Calculated properties

| Compound | Space group | System | Functional | Remark | Overall reaction energy per atom removed [eV] |
|---|---|---|---|---|---|
| bulk CuCl | F-43m | etch reaction CuCl(s) + N2H4(g) → CuCl(N2H4)(g) | HSE06-D3(BJ)//r²SCAN+rVV10 | only r2SCAN+rVV10 has a lab check's verdict | 0.81 |
| fivefold site of CrF<sub>3</sub>(01-12) | - | reaction Cr* + 3 F* + 3 HCl(g) → Cr vacancy + CrCl3(g) + 3 HF(g) at a top Cr atom (originally bonded to 5 F), surface area of 1.27 nm² per cell | r²SCAN+rVV10 | this method missed its lab check on which materials etch; includes a rearrangement of the surface | 5.92 |
| crystalline LiF | Fm-3m | etch reaction LiF(s) + 2 N2H4(g) → LiF(N2H4)2(g) | r²SCAN+rVV10 | - | 1.02 |
| fluorinated (0001)-oriented alpha-phase Al<sub>2</sub>O<sub>3</sub>, fluorine areal density 10.2×10¹⁴ cm⁻² | - | reaction Al* + 3 F* + Hacnac(g) → Al vacancy + AlF2(acnac)(g) + HF(g) (acnac = 4-iminopent-2-en-2-olate) at a top Al atom (originally bonded to 3 F and 3 O), with surface reconstruction, 1.37 nm² surface cell | HSE06-D3(BJ)//r²SCAN+rVV10 | r2SCAN+rVV10 missed its lab check on which materials etch; the surface has many rebuilt forms, and lower ones may exist | 3.47 |
| crystalline FeCl<sub>2</sub> | C2/m | etch reaction FeCl2(s) + 2 Hhfac(g) → Fe(hfac)2(g) + 2 HCl(g) | rev-vdW-DF2//r²SCAN+rVV10 | only r2SCAN+rVV10 has a lab check's verdict | 1.08 |
| LaCl<sub>3</sub> surface with (10-10) orientation | - | reaction La* + 3 Cl* + 3 CH3COOH(g) → La vacancy + La(CH3COO)3(g) + 3 HCl(g) at a top La atom (originally bonded to 8 Cl), surface area of 1.96 nm² per cell | RPBE//r²SCAN+rVV10 | r2SCAN+rVV10 missed its lab check on which materials etch | 2.12 |
| bulk FeF3 | R-3c | etch reaction FeF3(s) + 3 CH4(g) → Fe(CH3)3(g) + 3 HF(g) | r²SCAN+rVV10 | - | 7.54 |
| fluorinated monoclinic ZrO<sub>2</sub>(-111) surface at a F coverage of 18.0 nm⁻² | - | reaction Zr* + 4 F* + HNMe2(g) → Zr vacancy + ZrF3(NMe2)(g) + HF(g) at a top Zr atom (originally bonded to 6 F; already out on the surface, 6.4 Å from its lattice site), with surface reconstruction, 1.33 nm² surface cell | HSE06-D3(BJ)//r²SCAN+rVV10 | r2SCAN+rVV10 missed its lab check on which materials etch; the surface has many rebuilt forms, and lower ones may exist; the surface is metastable, as it has a lower form | 3.52 |
| 5-fold site of α-AlF<sub>3</sub>(01-12) | - | reaction Al* + 3 F* + CH3COOH(g) → Al vacancy + AlF2(CH3COO)(g) + HF(g) at a top Al atom (originally bonded to 5 F), surface area of 1.92 nm² per cell | ωB97M-V//r²SCAN+rVV10 | r2SCAN+rVV10 missed its lab check on which materials etch | 4.98 |
| crystalline ZrF<sub>4</sub> | C2/c | etch reaction ZrF4(s) + 4 Htfac(g) → Zr(tfac)4(g) + 4 HF(g) (tfac = trifluoroacetylacetonate) | rev-vdW-DF2//r²SCAN+rVV10 | only r2SCAN+rVV10 has a lab check's verdict | 2.02 |
| amorphous-phase HfOF<sub>2</sub> | - | reaction Hf* + 4 F* + 4 Zn(C2H5)2(g) → Hf vacancy + Hf(C2H5)4(g) + 4 ZnF(C2H5)(g) at a top Hf atom (originally bonded to 6 F), surface area of 1.39 nm² per cell | rev-vdW-DF2//r²SCAN+rVV10 | r2SCAN+rVV10 missed its lab check on which materials etch; one site of one small amorphous model | 7.08 |
| crystalline CoO | Fm-3m | etch reaction CoO(s) + 2 HCl(g) + pyridine(g) → CoCl2(py)(g) + H2O(g) (py = pyridine) | HSE06-D3(BJ)//r²SCAN+rVV10 | only r2SCAN+rVV10 has a lab check's verdict | -0.80 |
| CuCl<sub>2</sub> surface with (001) orientation | - | reaction Cu* + 2 Cl* + 2 PF3(g) → Cu vacancy + CuCl2(PF3)2(g) at a top Cu atom (originally bonded to 4 Cl), surface area of 1.67 nm² per cell | RPBE//r²SCAN+rVV10 | not checked against measurements; a lower magnetic state may exist; its electronic state is in doubt | 0.92 |
| fluorine-terminated bixbyite-type In<sub>2</sub>O<sub>3</sub>(111) with a F surface density of 3.4 nm⁻² | - | reaction In* + 3 F* + N2H4(g) → In vacancy + InF3(N2H4)(g) at a top In atom (originally bonded to 3 O and 3 F), surface area of 1.78 nm² per cell | rev-vdW-DF2//r²SCAN+rVV10 | not checked against measurements | 4.09 |
| crystalline InF<sub>3</sub> | R-3c | etch reaction InF3(s) + CH3SH(g) → InF2(SCH3)(g) + HF(g) | rev-vdW-DF2//r²SCAN+rVV10 | only r2SCAN+rVV10 has a lab check's verdict | 2.40 |
| crystalline MgF<sub>2</sub> | P42/mnm | etch reaction MgF2(s) + Hacnac(g) → MgF(acnac)(g) + HF(g) (acnac = 4-iminopent-2-en-2-olate) | r²SCAN+rVV10 | - | 3.73 |